Computed values

compound  system  functional  remark  energy relative to the wurtzite phase [meV per formula unit]
GaN in the flat-layer P6_3/mmc-type hexagonal structure (planarity imposed), 8.33% of cation sites occupied by Sc  unstressed, disorder represented by a single Ga44Sc4N48 quasirandom cell  r²SCAN  not checked against measurements  418.1
gadolinium-doped Ga0.75Sc0.25N, rocksalt phase, doping level 2.08% of cation sites  unstressed, disorder represented by a single Ga35Sc12GdN48 quasirandom cell  HSE06 on r2SCAN+rVV10 geometries  the same calculation in r2SCAN+rVV10 missed its lab check  527.9
zinc blende ZnO doped with 25% Mg on the cation sites  unstressed, disorder represented by a single Zn36Mg12O48 quasirandom cell  GGA-PBEsol  not checked against measurements  16.2
scandium-doped GaN, rocksalt phase, doping level 50% of cation sites  unstressed, disorder represented by a single Ga24Sc24N48 quasirandom cell  GGA-PBEsol  the same calculation in r2SCAN+rVV10 missed its lab check  124.7
rock salt GaN with Si on 18.8% of the cation sites and compensating vacancies on 6.25% of the cation sites  stress-free, one quasi-random Ga36Si9N48 cell  GGA-PBEsol  the same calculation in r2SCAN+rVV10 missed its lab check  671.7
zinc blende GaN doped with 50% In on the cation sites  unstressed, disorder represented by a single Ga24In24N48 quasirandom cell  HSE06 on r2SCAN+rVV10 geometries  not checked against measurements  19.1
zinc blende GaN with Dy on 33.3% of the cation sites  stress-free, one quasi-random Ga32Dy16N48 cell  DFT-LDA  not checked against measurements  63.4
zinc blende AlN doped with 41.7% Er on the cation sites  unstressed, disorder represented by a single Al28Er20N48 quasirandom cell  r2SCAN+rVV10  not checked against measurements  100.6